Simulation summary

## glassy In2O3, O atom (bonded to 3 In; 3.11 Å from the defect) at an O vacancy (charge +2; the missing O was bonded to 3 In; nearest metals In at 2.1 Å, In at 2.2 Å, In at 2.5 Å, In at 3.4 Å and In at 3.8 Å)
DFT-r2SCAN results
remark: not checked against measurements; a learned potential made the glass; without the cell's charged background, about 0.2 eV higher per unit of positive charge; with the core hole its sign may differ
initial-state chemical shift of the O 1s binding energy from its mean in the defect-free film: 0.48 eV
initial-state ΔBE(O 1s) vs. the same atom without the defect: 0.32 eV

## amorphous In-Ga-Zn oxide (In:Ga:Zn = 1:3:2), O atom (bonded to 1 In, 1 Ga and 2 Zn; 3.07 Å from the defect) at an O vacancy holding one H (charge +1; as H on metal; the missing O was bonded to 2 In and 1 Ga; nearest metals In at 1.9 Å, In at 2.1 Å, Ga at 2.8 Å, Zn at 3.3 Å and Ga at 3.4 Å)
DFT-r2SCAN results
remark: not checked against measurements; a learned potential made the glass; without the cell's charged background, about 0.2 eV higher per unit of positive charge; with the core hole its sign may differ
initial-state chemical shift of the O 1s binding energy from its mean in the defect-free film: 0.36 eV
initial-state ΔBE(O 1s) vs. the same atom without the defect: 0.12 eV

## amorphous indium gallium zinc oxide with an atomic ratio of In:Ga:Zn = 2:1:3, O atom (bonded to 2 Ga and 1 Zn; 3.45 Å from the defect) at an O vacancy (charge 0; the missing O was bonded to 2 In, 1 Ga and 1 Zn; nearest metals In at 1.7 Å, Zn at 1.9 Å, Ga at 2.1 Å, In at 2.7 Å and Zn at 3.7 Å)
DFT-r2SCAN results
remark: not checked against measurements; a learned potential made the glass; with the core hole its sign may differ
initial-state chemical shift of the O 1s binding energy from its mean in the defect-free film: -0.23 eV
initial-state ΔBE(O 1s) vs. the same atom without the defect: 0.02 eV

## amorphous In-Ga-Zn oxide (In:Ga:Zn = 1:4:1), O atom (bonded to 1 In and 2 Ga; to 2 In and 2 Ga without the defect; 3.82 Å from the defect) at interstitial H (charge -1; as a hydroxyl; nearest metals Ga at 2.3 Å, Ga at 2.5 Å, Ga at 2.5 Å, Ga at 2.6 Å and Ga at 2.7 Å)
DFT-r2SCAN results
remark: not checked against measurements; a learned potential made the glass; it may ionize in a larger cell; metals trap two of the electrons, and in HSE06 such forms are almost never as stable as charge +1; without the cell's charged background, about 0.2 eV higher per unit of positive charge; with the core hole its sign may differ
initial-state chemical shift of the O 1s binding energy from its mean in the defect-free film: 0.09 eV
initial-state ΔBE(O 1s) vs. the same atom without the defect: -0.59 eV

## a-In-Zn-O (cation ratio In:Zn = 5:1), O atom (bonded to 4 In; 3.00 Å from the defect) at an O vacancy (charge 0; the missing O was bonded to 2 In and 1 Zn; nearest metals In at 1.2 Å, In at 2.1 Å, Zn at 2.2 Å, Zn at 3.1 Å and In at 3.4 Å)
DFT-r2SCAN results
remark: not checked against measurements; a learned potential made the glass; with the core hole its sign may differ
initial-state chemical shift of the O 1s binding energy from its mean in the defect-free film: 0.14 eV
initial-state ΔBE(O 1s) vs. the same atom without the defect: 0.13 eV

## amorphous indium gallium zinc oxide with an atomic ratio of In:Ga:Zn = 1:2:1, O atom (bonded to 2 Ga and 1 Zn; 3.34 Å from the defect) at interstitial H (charge -1; as a hydroxyl; nearest metals Zn at 2.5 Å, Ga at 2.5 Å, Ga at 2.6 Å, Zn at 2.9 Å and Ga at 3.1 Å)
DFT-r2SCAN results
remark: not checked against measurements; a learned potential made the glass; it may ionize in a larger cell; metals trap two of the electrons, and in HSE06 such forms are almost never as stable as charge +1; includes a lasting rearrangement of the glass; without the cell's charged background, about 0.2 eV higher per unit of positive charge; with the core hole its sign may differ
initial-state chemical shift of the O 1s binding energy from its mean in the defect-free film: -0.44 eV
initial-state ΔBE(O 1s) vs. the same atom without the defect: -0.60 eV

## a-In-Ga-O (cation ratio In:Ga = 1:5), O atom (of a hydroxyl; neighbours Ga at 1.88 Å (which has 3 O), Ga at 1.90 Å (4 O); H at 1.013 Å; 1.01 Å from the defect) at an O vacancy holding two H (charge +2; as one H on metal and a hydroxyl; the missing O was bonded to 1 In and 2 Ga; nearest metals Ga at 1.8 Å, Ga at 1.9 Å, In at 2.5 Å, Ga at 3.2 Å and Ga at 3.6 Å)
DFT-r2SCAN results
remark: not checked against measurements; a learned potential made the glass; without the cell's charged background, about 0.2 eV higher per unit of positive charge; with the core hole its sign may differ
initial-state chemical shift of the O 1s binding energy from its mean in the defect-free film: 0.97 eV
initial-state ΔBE(O 1s) vs. the same atom without the defect: 2.27 eV

## amorphous In-Ga oxide (In:Ga = 1:2), O atom (bonded to 1 In and 2 Ga; 2.92 Å from the defect) at an O vacancy holding two H (charge 0; as two H on metals; the missing O was bonded to 1 In and 2 Ga; nearest metals Ga at 2.0 Å, Ga at 2.2 Å, In at 2.3 Å, Ga at 2.8 Å and Ga at 3.5 Å)
DFT-r2SCAN results
remark: not checked against measurements; a learned potential made the glass; with the core hole its sign may differ
initial-state chemical shift of the O 1s binding energy from its mean in the defect-free film: 0.39 eV
initial-state ΔBE(O 1s) vs. the same atom without the defect: 0.07 eV

## a-Ga-Zn-O (cation ratio Ga:Zn = 5:1), O atom (bonded to 1 Ga and 2 Zn; 3.59 Å from the defect) at interstitial H (charge -1; as H on metal; nearest metals Ga at 1.5 Å, Zn at 2.2 Å, Ga at 2.7 Å, Ga at 3.0 Å and Ga at 3.3 Å)
DFT-r2SCAN results
remark: not checked against measurements; a learned potential made the glass; usually not the lowest form at this charge; includes a lasting rearrangement of the glass; without the cell's charged background, about 0.2 eV higher per unit of positive charge; with the core hole its sign may differ
initial-state chemical shift of the O 1s binding energy from its mean in the defect-free film: -0.49 eV
initial-state ΔBE(O 1s) vs. the same atom without the defect: -0.26 eV

## a-In-Zn-O (cation ratio In:Zn = 1:5), O atom (bonded to 2 In and 2 Zn; 3.24 Å from the defect) at an O vacancy with one H 2.6 Å away (charge +1; as H on metal; the missing O was bonded to 1 In and 3 Zn; the metals nearest to the vacant site are Zn at 2.4 Å, Zn at 2.6 Å, Zn at 2.7 Å, In at 2.9 Å and Zn at 3.1 Å)
DFT-r2SCAN results
remark: not checked against measurements; a learned potential made the glass; includes a lasting rearrangement of the glass; without the cell's charged background, about 0.2 eV higher per unit of positive charge; with the core hole its sign may differ
initial-state chemical shift of the O 1s binding energy from its mean in the defect-free film: 0.43 eV
initial-state ΔBE(O 1s) vs. the same atom without the defect: 0.14 eV

## amorphous indium gallium zinc oxide with an atomic ratio of In:Ga:Zn = 3:1:1, O atom (bonded to 2 In, 1 Ga and 1 Zn; 2.73 Å from the defect) at an O vacancy (charge 0; the missing O was bonded to 1 In and 2 Ga; nearest metals In at 1.5 Å, Ga at 1.6 Å, Ga at 2.4 Å, Zn at 2.7 Å and In at 3.4 Å)
DFT-r2SCAN results
remark: not checked against measurements; a learned potential made the glass; with the core hole its sign may differ
initial-state chemical shift of the O 1s binding energy from its mean in the defect-free film: -0.14 eV
initial-state ΔBE(O 1s) vs. the same atom without the defect: 0.06 eV

## a-Ga-Zn-O (cation ratio Ga:Zn = 1:1), O atom (bonded to 2 Ga and 1 Zn; 3.21 Å from the defect) at an O vacancy holding one H (charge -1; as H on metal; the missing O was bonded to 2 Ga and 2 Zn; nearest metals Ga at 1.1 Å, Ga at 1.7 Å, Zn at 2.3 Å, Zn at 2.4 Å and Zn at 3.5 Å)
DFT-r2SCAN results
remark: not checked against measurements; a learned potential made the glass; metals trap two of the electrons; without the cell's charged background, about 0.2 eV higher per unit of positive charge; with the core hole its sign may differ
initial-state chemical shift of the O 1s binding energy from its mean in the defect-free film: -0.10 eV
initial-state ΔBE(O 1s) vs. the same atom without the defect: -0.22 eV

## amorphous indium gallium zinc oxide with an atomic ratio of In:Ga:Zn = 1:1:2, O atom (bonded to 2 Ga and 2 Zn; to 1 In, 1 Ga and 2 Zn without the defect; 2.94 Å from the defect) at interstitial H (charge -1; as a hydroxyl; nearest metals Zn at 2.4 Å, In at 2.6 Å, In at 2.7 Å, Ga at 2.9 Å and Zn at 2.9 Å)
DFT-r2SCAN results
remark: not checked against measurements; a learned potential made the glass; it may ionize in a larger cell; metals trap two of the electrons, and in HSE06 such forms are almost never as stable as charge +1; includes a lasting rearrangement of the glass; without the cell's charged background, about 0.2 eV higher per unit of positive charge; with the core hole its sign may differ
initial-state chemical shift of the O 1s binding energy from its mean in the defect-free film: 0.23 eV
initial-state ΔBE(O 1s) vs. the same atom without the defect: 0.62 eV

## a-In-Zn-O (cation ratio In:Zn = 1:1), O atom (bonded to 1 In and 2 Zn; to 2 In and 2 Zn without the defect; 3.12 Å from the defect) at an O vacancy holding one H (charge +1; as H on metal; the missing O was bonded to 1 In and 2 Zn; nearest metals Zn at 1.8 Å, Zn at 1.9 Å, In at 2.4 Å, In at 3.4 Å and Zn at 3.5 Å)
DFT-r2SCAN results
remark: not checked against measurements; a learned potential made the glass; without the cell's charged background, about 0.2 eV higher per unit of positive charge; with the core hole its sign may differ
initial-state chemical shift of the O 1s binding energy from its mean in the defect-free film: -0.04 eV
initial-state ΔBE(O 1s) vs. the same atom without the defect: -0.10 eV

## amorphous indium gallium zinc oxide with an atomic ratio of In:Ga:Zn = 2:3:1, O atom (bonded to 2 In, 1 Ga and 1 Zn; 2.47 Å from the defect) at an O vacancy holding two H (charge +2; as one H on metal and a hydroxyl; the missing O was bonded to 1 In and 2 Ga; nearest metals Ga at 1.9 Å, In at 2.1 Å, Ga at 2.5 Å, In at 3.1 Å and Ga at 3.5 Å)
DFT-r2SCAN results
remark: not checked against measurements; a learned potential made the glass; without the cell's charged background, about 0.2 eV higher per unit of positive charge; with the core hole its sign may differ
initial-state chemical shift of the O 1s binding energy from its mean in the defect-free film: 0.19 eV
initial-state ΔBE(O 1s) vs. the same atom without the defect: 0.18 eV

## a-Ga-Zn-O (cation ratio Ga:Zn = 1:5), O atom (bonded to 1 Ga and 3 Zn; 2.93 Å from the defect) at interstitial H (charge -1; as a hydroxyl; nearest metals Zn at 2.3 Å, Zn at 2.3 Å, Zn at 2.4 Å, Zn at 2.4 Å and Zn at 2.5 Å)
DFT-r2SCAN results
remark: not checked against measurements; a learned potential made the glass; it may ionize in a larger cell; metals trap two of the electrons, and in HSE06 such forms are almost never as stable as charge +1; includes a lasting rearrangement of the glass; without the cell's charged background, about 0.2 eV higher per unit of positive charge; with the core hole its sign may differ
initial-state chemical shift of the O 1s binding energy from its mean in the defect-free film: -0.07 eV
initial-state ΔBE(O 1s) vs. the same atom without the defect: -0.29 eV

## amorphous indium gallium zinc oxide with an atomic ratio of In:Ga:Zn = 3:2:1, O atom (bonded to 2 In, 1 Ga and 1 Zn; 3.34 Å from the defect) at an O vacancy (charge +2; the missing O was bonded to 2 In and 1 Ga; nearest metals Ga at 2.1 Å, In at 2.4 Å, In at 2.4 Å, In at 3.5 Å and Ga at 3.7 Å)
DFT-r2SCAN results
remark: not checked against measurements; a learned potential made the glass; without the cell's charged background, about 0.2 eV higher per unit of positive charge; with the core hole its sign may differ
initial-state chemical shift of the O 1s binding energy from its mean in the defect-free film: 0.36 eV
initial-state ΔBE(O 1s) vs. the same atom without the defect: 0.24 eV

## amorphous indium gallium zinc oxide with an atomic ratio of In:Ga:Zn = 4:2:3, O atom (bonded to 3 In and 1 Zn; 3.01 Å from the defect) at an O vacancy with one H 3.4 Å away (charge -1; as H on metal; the missing O was bonded to 1 In, 1 Ga and 2 Zn; the metals nearest to the vacant site are In at 1.4 Å, In at 2.1 Å, In at 2.1 Å, Zn at 3.0 Å and Ga at 3.4 Å)
DFT-r2SCAN results
remark: not checked against measurements; a learned potential made the glass; metals trap two of the electrons, and in HSE06 such forms are almost never as stable as charge +1; without the cell's charged background, about 0.2 eV higher per unit of positive charge; with the core hole its sign may differ
initial-state chemical shift of the O 1s binding energy from its mean in the defect-free film: -0.61 eV
initial-state ΔBE(O 1s) vs. the same atom without the defect: -0.46 eV

## a-In-Ga-O (cation ratio In:Ga = 1:1), O atom (bonded to 4 Ga; to 3 Ga without the defect; 2.28 Å from the defect) at an O vacancy holding two H (charge +2; as one H on metal and a hydroxyl; the missing O was bonded to 3 Ga; nearest metals Ga at 1.9 Å, Ga at 2.0 Å, Ga at 2.4 Å, In at 3.3 Å and Ga at 3.3 Å)
DFT-r2SCAN results
remark: not checked against measurements; a learned potential made the glass; without the cell's charged background, about 0.2 eV higher per unit of positive charge; with the core hole its sign may differ
initial-state chemical shift of the O 1s binding energy from its mean in the defect-free film: 1.13 eV
initial-state ΔBE(O 1s) vs. the same atom without the defect: 0.79 eV

## amorphous In-Zn oxide (In:Zn = 2:1), O atom (bonded to 3 In and 1 Zn; 3.88 Å from the defect) at interstitial H (charge +1; as a hydroxyl; nearest metals Zn at 2.3 Å, In at 2.6 Å, In at 2.7 Å, In at 2.7 Å and In at 2.8 Å)
DFT-r2SCAN results
remark: not checked against measurements; a learned potential made the glass; the structure isn't a minimum in HSE06; without the cell's charged background, about 0.2 eV higher per unit of positive charge; with the core hole its sign may differ
initial-state chemical shift of the O 1s binding energy from its mean in the defect-free film: 0.33 eV
initial-state ΔBE(O 1s) vs. the same atom without the defect: 0.00 eV

## amorphous indium gallium zinc oxide with an atomic ratio of In:Ga:Zn = 4:1:1, O atom (bonded to 2 In and 1 Zn; 1.89 Å from the defect) at interstitial H (charge -1; as a hydroxyl; nearest metals In at 2.5 Å, In at 2.5 Å, Zn at 2.5 Å, In at 2.8 Å and In at 3.0 Å)
DFT-r2SCAN results
remark: not checked against measurements; a learned potential made the glass; metals trap two of the electrons, and in HSE06 such forms are almost never as stable as charge +1; includes a lasting rearrangement of the glass; without the cell's charged background, about 0.2 eV higher per unit of positive charge; with the core hole its sign may differ
initial-state chemical shift of the O 1s binding energy from its mean in the defect-free film: 0.02 eV
initial-state ΔBE(O 1s) vs. the same atom without the defect: 0.24 eV

## amorphous indium gallium zinc oxide with an atomic ratio of In:Ga:Zn = 1:3:6, O atom (bonded to 1 In and 3 Zn; 2.95 Å from the defect) at interstitial H (charge -1; as a hydroxyl; nearest metals Zn at 2.6 Å, Zn at 2.6 Å, Zn at 2.6 Å, Ga at 2.6 Å and Zn at 2.8 Å)
DFT-r2SCAN results
remark: not checked against measurements; a learned potential made the glass; it may ionize in a larger cell; metals trap two of the electrons, and in HSE06 such forms are almost never as stable as charge +1; includes a lasting rearrangement of the glass; without the cell's charged background, about 0.2 eV higher per unit of positive charge; with the core hole its sign may differ
initial-state chemical shift of the O 1s binding energy from its mean in the defect-free film: 0.62 eV
initial-state ΔBE(O 1s) vs. the same atom without the defect: 0.34 eV

## amorphous indium gallium zinc oxide with an atomic ratio of In:Ga:Zn = 10:1:1, O atom (bonded to 2 In and 1 Zn; 3.77 Å from the defect) at an O vacancy holding two H (charge +2; as one H on metal and a hydroxyl; the missing O was bonded to 2 In and 1 Ga; nearest metals Ga at 1.8 Å, In at 2.0 Å, In at 2.3 Å, In at 3.2 Å and In at 3.5 Å)
DFT-r2SCAN results
remark: not checked against measurements; a learned potential made the glass; without the cell's charged background, about 0.2 eV higher per unit of positive charge; with the core hole its sign may differ
initial-state chemical shift of the O 1s binding energy from its mean in the defect-free film: -0.53 eV
initial-state ΔBE(O 1s) vs. the same atom without the defect: 0.13 eV

## a-In-Ga-O (cation ratio In:Ga = 3:1), O atom (bonded to 1 In and 3 Ga; to 1 In and 2 Ga without the defect; 3.49 Å from the defect) at an O vacancy (charge +2; the missing O was bonded to 2 In and 2 Ga; nearest metals Ga at 2.3 Å, In at 2.3 Å, Ga at 2.4 Å, In at 2.6 Å and Ga at 3.4 Å)
DFT-r2SCAN results
remark: not checked against measurements; a learned potential made the glass; includes a lasting rearrangement of the glass; without the cell's charged background, about 0.2 eV higher per unit of positive charge; with the core hole its sign may differ
initial-state chemical shift of the O 1s binding energy from its mean in the defect-free film: 0.09 eV
initial-state ΔBE(O 1s) vs. the same atom without the defect: -0.01 eV

## amorphous InGaZnO4 cooled from the melt at 3 K/ps, O atom (bonded to 1 In, 1 Ga and 1 Zn; 2.57 Å from the defect) at an O vacancy holding one H (charge -1; as H on metal; the missing O was bonded to 2 In and 2 Zn; nearest metals In at 1.7 Å, Zn at 1.9 Å, In at 2.1 Å, Zn at 2.4 Å and Ga at 3.4 Å)
DFT-r2SCAN results
remark: not checked against measurements; a learned potential made the glass; it may ionize in a larger cell; metals trap two of the electrons, and in HSE06 such forms are almost never as stable as charge +1; without the cell's charged background, about 0.2 eV higher per unit of positive charge; with the core hole its sign may differ
initial-state chemical shift of the O 1s binding energy from its mean in the defect-free film: -0.29 eV
initial-state ΔBE(O 1s) vs. the same atom without the defect: 0.00 eV

## a-Ga-Zn-O (cation ratio Ga:Zn = 1:2), O atom (bonded to 1 Ga and 3 Zn; to 1 Ga and 2 Zn without the defect; 3.61 Å from the defect) at an O vacancy (charge +2; the missing O was bonded to 3 Zn; nearest metals Zn at 1.8 Å, Zn at 1.9 Å, Ga at 3.0 Å, Ga at 3.1 Å and Ga at 3.2 Å)
DFT-r2SCAN results
remark: not checked against measurements; a learned potential made the glass; includes a lasting rearrangement of the glass; without the cell's charged background, about 0.2 eV higher per unit of positive charge; with the core hole its sign may differ
initial-state chemical shift of the O 1s binding energy from its mean in the defect-free film: -0.37 eV
initial-state ΔBE(O 1s) vs. the same atom without the defect: 0.30 eV

## a-In-Zn-O (cation ratio In:Zn = 1:2), O atom (bonded to 1 In and 3 Zn; to 2 In and 2 Zn without the defect; 1.88 Å from the defect) at an O vacancy holding one H (charge +1; as H on metal; the missing O was bonded to 3 In and 2 Zn; nearest metals Zn at 1.9 Å, In at 2.1 Å, In at 2.5 Å, In at 2.7 Å and Zn at 2.7 Å)
DFT-r2SCAN results
remark: not checked against measurements; a learned potential made the glass; without the cell's charged background, about 0.2 eV higher per unit of positive charge; with the core hole its sign may differ
initial-state chemical shift of the O 1s binding energy from its mean in the defect-free film: 0.12 eV
initial-state ΔBE(O 1s) vs. the same atom without the defect: 0.21 eV

## a-Ga-Zn-O (cation ratio Ga:Zn = 2:1), O atom (bonded to 3 Ga; 3.54 Å from the defect) at interstitial H (charge -1; as a hydroxyl; nearest metals Zn at 2.3 Å, Ga at 2.4 Å, Ga at 2.5 Å, Zn at 2.6 Å and Ga at 3.3 Å)
DFT-r2SCAN results
remark: not checked against measurements; a learned potential made the glass; it may ionize in a larger cell; metals trap two of the electrons; without the cell's charged background, about 0.2 eV higher per unit of positive charge; with the core hole its sign may differ
initial-state chemical shift of the O 1s binding energy from its mean in the defect-free film: 0.13 eV
initial-state ΔBE(O 1s) vs. the same atom without the defect: 0.14 eV

## a-In-Ga-O (cation ratio In:Ga = 2:1), O atom (bonded to 1 In and 2 Ga; 3.91 Å from the defect) at interstitial H (charge -1; as H on metal; nearest metals Ga at 1.6 Å, In at 2.1 Å, In at 2.6 Å, In at 3.2 Å and In at 3.5 Å)
DFT-r2SCAN results
remark: not checked against measurements; a learned potential made the glass; usually not the lowest form at this charge; without the cell's charged background, about 0.2 eV higher per unit of positive charge; with the core hole its sign may differ
initial-state chemical shift of the O 1s binding energy from its mean in the defect-free film: -0.51 eV
initial-state ΔBE(O 1s) vs. the same atom without the defect: -0.41 eV